First-principles data

With DFT (LDA), we obtain for Mg₂CdZn₂O₅ in R3m (+1% uniaxial strain along [11-20]) a hole effective mass m_h* harmonically averaged over directions of 0.914 mₑ.